Calculated properties

Within r2SCAN+rVV10, RbAuBrCl₂ in C2/m is found to have a formation energy from the elements of -1.1 eV atom⁻¹.
Within r2SCAN+rVV10, Rb₂Zn₃Se₄ in Ibam is found to have a formation energy from the elements of -1.1 eV atom⁻¹.
Within r²SCAN, Ti₂Co₂CuAl₅ in P4/mbm is found to have a formation energy from the elements of -0.4 eV atom⁻¹.
Within r²SCAN, KAuH3 in I4/mmm is found to have a formation energy from the elements of -0.2 eV atom⁻¹.
Within r²SCAN, Mn₂FeAlC in P4/mmm is found to have a formation energy from the elements of -0.1 eV atom⁻¹.
La11Ir4In9 in Cmmm was studied in r²SCAN, where its formation energy from the elements equals -0.8 eV atom⁻¹.
Within r2SCAN+rVV10, RbTlCl₂ in P4/mmm is found to have a formation energy from the elements of -1.7 eV atom⁻¹.
Within r²SCAN, TaVFe₄ in F4̄3m is found to have a formation energy from the elements of 0.0 eV atom⁻¹.
Within r2SCAN+U, ZnMn2GaO6 in P1 is found to have a formation energy from the elements of -1.9 eV atom⁻¹.
Within r2SCAN+rVV10, La₃YBi₂ in P4̄m2 is found to have a formation energy from the elements of -0.9 eV atom⁻¹.
Cu2Au2Zn in C2/m was studied in r²SCAN, where its formation energy from the elements equals -0.1 eV atom⁻¹.
Within r²SCAN, CaIr₂Sn₂ in P4/nmm is found to have a formation energy from the elements of -0.5 eV atom⁻¹.